Compound & Symmetry & Case & Theory & Isotropic hyperfine parameter a for ¹¹B [MHz] & ¹¹B anisotropic hyperfine constant b (A∥ = a + 2b) [MHz] & Boron-11 quadrupole coupling constant (QCC) [MHz] & N↑ − N↓ in the atom's Voronoi cell [electrons] \\
\hline
h-BN & P63/mmc & Mg on B's site, at the measured lattice, charge +1, spin 1, about C3v symmetry, nucleus: B with 3 N at 1.44 to 1.45 Å, 3.82 Å from the atom with the most spin, mean of 3 alike & DD-PBE0 on HSE06 geometries & -0.85 & 0.25 & 3.73 & -0.002 \\